Calculations on YCN2F (Cmcm) with LDA yield a lowest q = 0 optical phonon frequency ν_opt (minus sign if imaginary) of 139.1 cm-1. With HSE06, we obtain for ordered AgBSe0.5Te1.5 (C2) ((001) plane strained biaxially by +3%, remaining dimensions unchanged) a theoretical energy band gap of 1.83 eV. Calculations on TaRuCo (P63/mmc) with MACE-MPA-0 (machine-learned potential) yield a volume of 14.1 A^3/atom. Calculations on AgSn2 (I4/mcm) with HISS yield a volume of 23.7 A^3/atom. With MACE-MPA-0 (machine-learned potential), we obtain for InKO2 (P63/mmc) ((11-20) in-plane biaxial strain of -1%) a volume of 14.9 A^3/atom. With rMS-RPBEl, we obtain for SnTa2Mg (P4/mmm) a density of states within about 0.2 eV of the Fermi energy of 0.395 states/eV per atom and an average band velocity magnitude at E_F of 4.674 10⁵ m/s. With PBEsol, we obtain for ordered Hf1.5Ti0.5BiP (P3m1) a volume of 20.1 A^3/atom. With BEEF-vdW, we obtain for LaMgNO (Pmc21) an E_form of -1.96 eV per atom. With SevenNet-l3i5 (machine-learned potential), we obtain for MgBaSe2 (Cmcm) (remark: without LO-TO splitting) a highest Γ-point phonon frequency of 295 cm-1. With r²SCAN+D3(BJ), we obtain for In2AsPSe8 (P1) a conduction-band effective mass of 0.57 m_0. With r²SCAN, we obtain for MgAl2O4 spinel (Fd-3m) (-1% biaxial strain in the (110) plane) a mass per unit volume of 3.635 g/cc, an average distance from each atom to its closest neighbor of 1.907 Å, a shortest O nearest-neighbour distance of 1.902 Å, a largest O–ligand distance in the first coordination shell of 1.933 Å and a lattice strain Δd/d_0 of the (110) planes of 0.637 %. When unstrained MgAl2O4 (Fd-3m) is measured, the density is 3.57 g/cm³. Calculations on SnMn2Se4 (P2/m) with PBEsol (remark: doubtful: it relaxed to a cell whose proportions differ from the given one's by over 8%) yield a density of states within about 0.2 eV of the Fermi energy of 0.254 states/eV per atom, a Voigt–Reuss–Hill shear modulus of 31.12 GPa, an aggregate Young's modulus Y (VRH) of 77.17 GPa, a maximum local spin moment of 4.104 Bohr magnetons, a Poisson's ratio ν_H in the Hill approximation of 0.240 and a longitudinal sound velocity v_l (polycrystalline) of 3.881 km s⁻¹.